Simulation summary

AgSn2Se4 (Fd-3m) | r2SCAN+rVV10 | permittivity at 633 nm (ε1) 8.3 | permittivity at 633 nm (ε2) 3.8
In2AgMg8 (No. 123) | r2SCAN | absorption of a small sphere in water (400 to 700 nm) 6.9 μm²/μm³ | absorption of a small sphere in water (700 to 1350 nm) 2.1 μm²/μm³